- La2Co2O3Se2 (space group I4/mmm): r2SCAN energy difference ΔE = E(AFM) − E(FM) with both states in the same structure -48.3 meV per magnetic atom, Δ(E<sub>AFM</sub> − E<sub>FM</sub>) per +1% volumetric strain -0.72 meV per magnetic atom, ratio of local moment magnitudes in the ferromagnetic state to those in the antiferromagnetic state 1.02, relative volume excess of the ferromagnetic state over the antiparallel spin state -0.19 %, magnitude of the change in the energy difference between parallel and antiparallel spin configurations on 1% volume expansion 0.72 meV per magnetic atom, abs(ΔV/V) required for degeneracy of the parallel and antiparallel spin configurations 49.9 %
- Ta3WC4 (space group Pm-3m): r2SCAN net magnetic moment μ 0.00 Bohr magnetons per atom
- NaFe(PO4)F (space group C2/c): r2SCAN+U crystal density 3.53 g/cm³
- MnTi<sub>2</sub>Cl<sub>6</sub> (space group P-3m1): r2SCAN+U+rVV10 crystal density 2.93 g/cm³, formation energy with respect to competing phases 0 meV per atom
- YbSiH<sub>6</sub> (space group C2/c): PBE volume 8.4 Å^3/atom
- Y<sub>5</sub>U<sub>2</sub>O<sub>12</sub> (space group P1): r2SCAN+U (remark: the magnetic order is undecided) net magnetic moment μ 0.16 Bohr magnetons per atom
- K<sub>5</sub>Te<sub>3</sub> (space group I4/m): r2SCAN+rVV10 E<sub>form</sub> -1.18 eV atom⁻¹
- NaLiCO<sub>3</sub> (space group P-62m): HSE06 calculated band gap E<sub>g</sub> 6.31 eV
- GeF2 (space group P212121): HSE06 calculated direct band gap 5.56 eV
- Cs3As (space group P63/mmc): r2SCAN net magnetic moment μ 0.00 Bohr magnetons per atom
- MnCoIrSb (space group F-43m): r2SCAN E<sub>form</sub> -0.20 eV atom⁻¹
- RuSi4P4 (space group Cc): r2SCAN volume 16.9 Å^3/atom
- MgTiMo<sub>2</sub>O<sub>6</sub> (space group Imm2): r2SCAN largest atomic magnetic moment 1.37 μ_B, spontaneous magnetization 0.00 T, FM stabilisation energy against the most favourable competing order -133 meV per magnetic atom
- full-Heusler Ni<sub>2</sub>NbGa: r2SCAN crystal density 8.90 g/cm³, cohesive energy per atom 5.00 eV atom⁻¹, total density of states (TDOS) at E<sub>F</sub> 0.52 per eV per atom
- K<sub>2</sub>TiTeO<sub>6</sub> (space group Fm-3m): PBE volume 12.4 Å^3/atom
- Ba<sub>3</sub>Y<sub>2</sub>Fe<sub>3</sub>O<sub>12</sub> (space group R3): r2SCAN+U volume 13.6 Å^3/atom